Simulation summary

Q: What does r2SCAN give for triclinic Mo6LiNa3Se8(010) in P-1, No. 2 (remark: may be polar)?
A: The surface energy is 0.56 J/m².

Q: What does r2SCAN give for the (331) surface of LiMg2Pd in Fm-3m?
A: The surface energy is 1.00 J/m².

Q: What does r²SCAN+rVV10 give for hexagonal Al2MgTe4(11-23) in P6_3mc, No. 186?
A: The surface energy is 0.43 J/m².

Task: estimate the r2SCAN result for monoclinic GaCo5(100) in C2/m, No. 12.
Answer: surface energy 2.25 J/m²

Q: What does r2SCAN give for the (100) surface of Lu5Se6S2 in P4332?
A: The surface energy is 0.36 J/m².

Q: What does PBEsol give for trigonal Ga3CdY2Ge(0001) in P-3m1, No. 164?
A: The surface energy is 0.69 J/m².

Q: What does r2SCAN give for tetragonal Pt5Si4(301) in I4/m, No. 87?
A: The surface energy is 1.10 J/m².

Task: estimate the r2SCAN result for the (10-1) surface of Li4Sc3Zr7Ir8Cu3Sn6Sb4 in Pm (remark: may be polar).
Answer: surface energy 1.71 J/m²